amorphous SiO2 (1.4 free OH per nm²), reaction Si(acac)* + Hacac(g) → Si(acac)2* + H* (on O) at a top Si atom (originally bonded to 4 O), 1.45 nm² surface cell | RPBE//r2SCAN+rVV10 (remark: not checked against measurements; a state may be metastable; another Si also takes a fifth neighbour, which the equation doesn't show; crowded by its periodic images; one patch of a glass that a learned potential made; the site is in a strained three-membered ring; the surface is metastable, as it has a lower form) | reaction energy of the ligand's uptake 0.39 eV
Ga-Zn-O in the amorphous phase (Ga:Zn at. ratio 1:5), O atom (bonded to 4 Zn; 3.96 Å from the defect) at an O vacancy (charge 0; the missing O was bonded to 1 Ga and 3 Zn; nearest metals Ga at 1.5 Å, Zn at 1.6 Å, Zn at 2.7 Å, Zn at 2.8 Å and Zn at 3.1 Å) | HSE06 on r2SCAN geometries (remark: such values missed their lab check; a learned potential made the glass) | electric quadrupole coupling constant C_Q of the O-17 nucleus 2.49 MHz
Si in place of C close to the boundary between the Al2O3 film and the 4H-SiC(0001) substrate, interface 2: Al2O3 on the (000-1) C-polar face of 4H-SiC, site 3.2 Å into the 4H-SiC, 4 Si neighbours | r2SCAN meta-GGA (remark: one site in one model; the same calculation in HSE06 missed its lab check) | ε(+1/0) − E_VBM, 4H-SiC 0.15 eV | ε(0/-2) − E_VBM, 4H-SiC 1.95 eV
GaF3(01-12) surface at a six-coordinate site, reaction Ga* + 3 F* + TMEDA(g) → Ga vacancy + GaF3(TMEDA)(g) (TMEDA = tetramethylethylenediamine) at a top Ga atom (originally bonded to 6 F), 2.01 nm² surface cell | ωB97M-V//r2SCAN+rVV10 (remark: not checked against measurements) | energy change of the overall reaction per etched atom 2.12 eV
β-Ga2O3, oxygen monovacancy complexed with aluminum incorporated on the gallium sublattice (V_O–Al_Ga), O site: 3-fold Ga coordination, mean distance 1.91 Å, Ga site: 6-fold O coordination, mean distance 2.00 Å, net moment 0 μB (q = +2) and 1 μB (q = +1), metastable geometry for q = +2 | r2SCAN meta-GGA (remark: one charge is never the lowest (negative U); the pair isn't bound at some charges) | mass-weighted displacement ΔQ between charge states +2 and +1 9.25 amu^½ Å | max. atomic displacement, +2/+1 1.04 Å
the reactant complex of the gas-phase protolysis NbF5 + CH3CH2OH → Nb(CH3CH2O)F4 + HF, singlet | r2SCAN-D4//ωB97X-D3(BJ) (remark: not checked against measurements) | H_rel (298 K, separated reactants as zero) -95.7 kJ/mol
the reaction HI* + F* → HF* + I* on Rh(111) precovered with 11.9 F per nm², 1.01 nm² cell | harmonic transition-state theory on rev-vdW-DF2 (remark: this method missed its lab check on clean surfaces' barriers; an adsorbed state may be short-lived; the path may rise further; only an estimate, as no saddle converged) | lg(k_rev/s⁻¹) at 300 °C, site-normalised, unit coverages -10.7
a-InGaZnO (In:Ga:Zn = 2:3:1), O atom (neighbours Ga at 1.86 Å (which has 5 O), Ga at 1.92 Å (3 O), In at 2.21 Å (6 O); 2.36 Å from the defect) at an O vacancy with one H 2.9 Å away (charge -1; as H on metal; the missing O was bonded to 1 In and 2 Ga; the metals nearest to the vacant site are Ga at 1.4 Å, Ga at 1.6 Å, In at 2.2 Å, Ga at 2.8 Å and Ga at 3.5 Å) | r2SCAN ΔSCF (remark: not checked against measurements; a learned potential made the glass; metals trap two of the electrons, and in HSE06 such forms are almost never as stable as charge +1; without the cell's charged background, about 0.2 eV higher per unit of positive charge) | XPS chemical shift ΔEb of the O 1s level relative to its mean in the defect-free film -0.70 eV
gaseous Mo(CH3)Br3 | PBE0-D3(BJ)//ωB97X-D3(BJ) (remark: the singlet is spin-contaminated, so the true gap may be twice this) | singlet–triplet splitting E(S) − E(T) 37.7 kJ/mol
clean GaN(10-10) surface, ordered monolayer of the carboxylic acid C12H22O2 (R-COOH → RCOO* + H*, R = undec-10-enyl, H* on a surface anion), 4.06 molecules/nm², 2 per cell | rev-vdW-DF2 (remark: this kind of calculation missed its lab check) | ML thickness (top atom of uncoated substrate to top atom of film, leaving out H) 12.6 Å
gaseous FeOBr2, name: dibromooxoiron | G0W0@ωB97X-D3(BJ)//ωB97X-D3(BJ) (remark: not checked against measurements) | electron binding energy of occupied level 19, numbered downward from the highest with degenerate levels taken together 15.7 eV | electron binding energy of occupied level 20, numbered downward from the highest with degenerate levels taken together 16.3 eV | electron binding energy of occupied level 21, numbered downward from the highest with degenerate levels taken together 24.3 eV | electron binding energy of occupied level 22, numbered downward from the highest with degenerate levels taken together 28.8 eV | electron binding energy of occupied level 23, numbered downward from the highest with degenerate levels taken together 29.9 eV
ordered Hf0.5Zr0.5O2 (space group No. 7), aluminum incorporated on the zirconium sublattice complexed with aluminum incorporated on the hafnium sublattice (Al_Zr–Al_Hf), polar orthorhombic phase, Hf and Zr in alternate (001) planes, charge -1, spin 1/2, about C1 symmetry, nucleus: Hf with 7 O at 2.00 to 2.42 Å, 2.42 Å from the atom with the most spin | PBEsol on HSE06 geometries (remark: this charge is never the stable one; the isotropic part lacks core polarization) | A_iso(¹⁷⁷Hf) -10.3 MHz | ¹⁷⁷Hf dipolar HFC A_dip (A∥ = A_iso + 2A_dip) -0.31 MHz
NiSi (space group No. 62), randomly placed Nb atoms on Ni sites, Ni-site fraction 24%, overall site fraction 12.0/100 | r2SCAN on PBEsol geometries (remark: the lattice partly rebuilt itself on relaxing; a cell changed shape, which a film might not allow; not fully relaxed) | electronic density of states at the Fermi energy, N(EF) 0.37 states/(eV atom)
clean NbN(100) surface, recoil ejection of Nb from the surface, T = 0 K, cell area A = 0.78 nm², outward recoil ⊥ surface, Nb bound to 5 substrate N atoms, height −0.35 Å relative to the topmost atom | r2SCAN+rVV10 on r2SCAN geometries (remark: not checked against measurements) | single-point removal energy of neutral Nb with no geometry optimization 9.27 eV
formation of Mo(NH3)(CO)5* and CO* from Mo(NH3)(CO)6* on the Mo/N-terminated (001) facet of β-phase Mo2N | harmonic transition-state theory on r2SCAN+rVV10//rev-vdW-DF2 (remark: the same calculation in rev-vdW-DF2 missed its lab check on barriers; the path may rise further; only an estimate, as no saddle converged) | log10 of the forward rate constant in s⁻¹ at 200 °C 12.2 | log10 of the forward rate constant in s⁻¹ at 300 °C 12.2 | log10 of the forward rate constant in s⁻¹ at 400 °C 12.2 | lg(k_rev/s⁻¹) at 300 °C, site-normalised, unit coverages -12.8
one Ca atom on free-standing pristine monolayer 1T-ZrS2 | r2SCAN+rVV10 (remark: this method missed its lab check) | E_bind at the most favourable binding site, free-atom reference, positive when bound 4.15 eV | energy at the most stable site relative to bulk Ca -1.91 eV